Calculated properties

With ωB97M-V//ωB97X-D3(BJ), we obtain for the gas-phase dissociative electron attachment e⁻ + i-Si4H10 → SiH(SiH3)2 + SiH3⁻ (remark: not checked against measurements) a thermochemical threshold energy at 0 K of 1.74 eV.
With LAK on r²SCAN geometries, we obtain for a Ga atom (bonded to 4 O; 3.41 Å from the defect) at an O vacancy (charge 0; the missing O was bonded to 2 Ga and 1 Zn; nearest metals Ga at 1.5 Å, Ga at 1.8 Å, Zn at 2.7 Å, Ga at 3.4 Å and Zn at 3.5 Å) in amorphous InGaZnO_x (In/Ga/Zn molar ratio 1/3/2) (remark: such values missed their lab check; a learned potential made the glass) a quadrupole coupling C_Q of ⁷¹Ga of -11.9 MHz.